Calculated properties

r²SCAN gives an O atom (bonded to 3 In; to 4 In without the defect; 2.52 Å from the defect) at interstitial H (charge -1; as H on metal; nearest metals In at 1.8 Å, In at 1.9 Å, In at 2.9 Å, In at 3.0 Å and Ga at 3.7 Å) in amorphous indium gallium oxide with an atomic In:Ga ratio of 2:1 (remark: such values missed their lab check; a learned potential made the glass; usually not the lowest form at this charge) a quadrupole coupling C_Q of ¹⁷O of 2.97 MHz and a field-gradient asymmetry η of 0.43.

r²SCAN predicts that an O atom (bonded to 3 In and 1 Ga; 3.63 Å from the defect) at an O vacancy (charge 0; the missing O was bonded to 2 In and 2 Ga; nearest metals Ga at 1.5 Å, Ga at 1.7 Å, In at 2.5 Å, In at 2.7 Å and In at 3.6 Å) in amorphous indium gallium oxide with an atomic In:Ga ratio of 3:1 (remark: such values missed their lab check; a learned potential made the glass) has a quadrupole coupling C_Q of ¹⁷O of -1.58 MHz and a field-gradient asymmetry η of 0.61.

HSE06 on r2SCAN geometries predicts that an O atom (bonded to 1 In, 1 Ga and 1 Zn; 3.28 Å from the defect) at an O vacancy (charge 0; the missing O was bonded to 1 In and 2 Ga; nearest metals Ga at 1.5 Å, In at 1.9 Å, Ga at 2.4 Å, Ga at 3.3 Å and Ga at 3.7 Å) in In-Ga-Zn oxide (amorphous, 2:3:1 metal atomic ratio) (remark: such values missed their lab check; a learned potential made the glass) has a quadrupole coupling C_Q of ¹⁷O of 4.55 MHz.

r²SCAN gives an O atom (bonded to 1 Ga and 3 Zn at 1.87 to 2.08 Å) in amorphous gallium zinc oxide with an atomic Ga:Zn ratio of 1:1 (defect-free, quenched sample 8) (remark: such values missed their lab check; a learned potential made the glass) a quadrupole coupling C_Q of ¹⁷O of -1.90 MHz and a field-gradient asymmetry η of 0.87.

r²SCAN predicts that an O atom (bonded to 1 In and 2 Ga; 3.34 Å from the defect) at an O vacancy (charge +2; the missing O was bonded to 2 Ga; nearest metals Ga at 1.9 Å, Ga at 2.7 Å, Ga at 2.8 Å, In at 2.8 Å and Ga at 3.1 Å) in amorphous In-Ga oxide (In:Ga = 1:2) (remark: such values missed their lab check; a learned potential made the glass; the sign means little, as η is near 1) has a quadrupole coupling C_Q of ¹⁷O of 4.07 MHz and a field-gradient asymmetry η of 0.98.

LAK on r2SCAN geometries predicts that an O atom (bonded to 3 In and 1 Zn; 3.17 Å from the defect) at an O vacancy holding one H (charge +1; as H on metal; the missing O was bonded to 2 In and 1 Ga; nearest metals Ga at 1.8 Å, In at 2.2 Å, In at 2.3 Å, In at 3.6 Å and Ga at 3.7 Å) in amorphous In-Ga-Zn oxide (In:Ga:Zn = 3:2:1) (remark: such values missed their lab check; a learned potential made the glass) has a quadrupole coupling C_Q of ¹⁷O of -3.25 MHz.

HSE06 on r2SCAN geometries predicts that an O atom (bonded to 1 In and 2 Ga at 1.84 to 2.13 Å) in amorphous indium gallium oxide with an atomic In:Ga ratio of 1:5 (defect-free, quenched sample 6) (remark: such values missed their lab check; a learned potential made the glass) has a quadrupole coupling C_Q of ¹⁷O of 5.65 MHz.

HSE06 on r2SCAN geometries gives an O atom (bonded to 2 Ga and 1 Zn at 1.87 to 1.94 Å) in amorphous Ga-Zn oxide (Ga:Zn = 2:1) (defect-free, quenched sample 4) (remark: such values missed their lab check; a learned potential made the glass) a quadrupole coupling C_Q of ¹⁷O of 5.36 MHz.

LAK on r2SCAN geometries predicts that an O atom (bonded to 1 Ga and 3 Zn; 2.89 Å from the defect) at interstitial H (charge -1; as a hydroxyl; nearest metals Ga at 2.4 Å, Ga at 2.6 Å, Zn at 2.6 Å, Zn at 2.8 Å and Zn at 3.0 Å) in amorphous gallium zinc oxide with an atomic Ga:Zn ratio of 1:2 (remark: such values missed their lab check; a learned potential made the glass; metals trap two of the electrons, and in HSE06 such forms are almost never as stable as charge +1) has a quadrupole coupling C_Q of ¹⁷O of 1.51 MHz.

r²SCAN gives an O atom (bonded to 2 In and 1 Ga; 3.98 Å from the defect) at an O vacancy holding one H (charge -1; as H on metal; the missing O was bonded to 1 In and 2 Ga; nearest metals Ga at 1.6 Å, Ga at 1.6 Å, In at 2.3 Å, In at 3.4 Å and Ga at 3.6 Å) in amorphous In-Ga oxide (In:Ga = 1:1) (remark: such values missed their lab check; a learned potential made the glass; metals trap two of the electrons, and in HSE06 such forms are almost never as stable as charge +1) a quadrupole coupling C_Q of ¹⁷O of 5.85 MHz and a field-gradient asymmetry η of 0.38.

HSE06 on r2SCAN geometries gives an O atom (bonded to 3 In and 1 Zn at 1.96 to 2.30 Å) in In-Ga-Zn oxide (amorphous, 3:1:1 metal atomic ratio) (defect-free, quenched sample 8) (remark: such values missed their lab check; a learned potential made the glass) a quadrupole coupling C_Q of ¹⁷O of 1.81 MHz.

LAK on r2SCAN geometries gives an O atom (bonded to 4 In; 2.91 Å from the defect) at an O vacancy holding two H (charge 0; as two H on metals; the missing O was bonded to 3 In; nearest metals In at 1.8 Å, In at 2.3 Å, In at 2.4 Å, In at 3.1 Å and In at 3.3 Å) in amorphous indium zinc oxide with an atomic In:Zn ratio of 5:1 (remark: such values missed their lab check; a learned potential made the glass) a quadrupole coupling C_Q of ¹⁷O of -2.68 MHz.